DFT results

According to HSE06 hybrid DFT, Tc at the Ti position (TcTi) in rutile TiO2 (charge +2, spin 1/2, about C2 symmetry, nucleus: Ti with 6 O at 1.87 to 2.04 Å, 3.04 Å from the atom with the most spin, mean of 2 alike) (remark: hardly checked against measurements for such a metal) has a smallest-magnitude principal value of the ⁴⁷Ti hyperfine tensor of -9.34 MHz, an intermediate-magnitude principal value of the ⁴⁷Ti hyperfine tensor of -10.4 MHz, a ⁴⁷Ti principal hyperfine coupling constant (largest in magnitude) of -13.2 MHz and a core-polarization contribution to the ⁴⁷Ti isotropic hyperfine coupling of 0.24 MHz.
At the HSE06 hybrid DFT level, the Si–Ti complex (SiHf–TiHf) in monoclinic HfO2 (space group P21/c) (charge +1, spin 1/2, about C1 symmetry, nucleus: Ti with 6 O at 1.81 to 2.28 Å, part of the defect, 3.16 Å from the atom with the most spin) (remark: transition-metal guests' couplings missed their lab check; a lower, rearranged state exists) shows a smallest-magnitude principal value of the ⁴⁷Ti hyperfine tensor of -0.01 MHz, an intermediate-magnitude principal value of the ⁴⁷Ti hyperfine tensor of 0.26 MHz, a ⁴⁷Ti principal hyperfine coupling constant (largest in magnitude) of 0.27 MHz and a core-polarization contribution to the ⁴⁷Ti isotropic hyperfine coupling of -0.03 MHz.
According to HSE06 hybrid DFT, Cl on C's site next to Ti on Si's site in 4H-SiC (space group P63mc) (4H polytype, charge +1, spin 1, on the quasi-cubic site of C and the quasi-cubic site of Si, about Cs symmetry, nucleus: Ti with 4 C at 1.96 to 2.38 Å, 1 Cl at 2.41 Å and 1 Si at 2.63 Å, part of the defect and with the most spin) (remark: transition-metal guests' couplings missed their lab check; the ground state is unsure; much of the isotropic part may be the PAW potential's error; the orbital term is left out, and may be large) has a smallest-magnitude principal value of the ⁴⁷Ti hyperfine tensor of 11.9 MHz, an intermediate-magnitude principal value of the ⁴⁷Ti hyperfine tensor of 12.0 MHz, a ⁴⁷Ti principal hyperfine coupling constant (largest in magnitude) of 30.6 MHz and a core-polarization contribution to the ⁴⁷Ti isotropic hyperfine coupling of 22.2 MHz.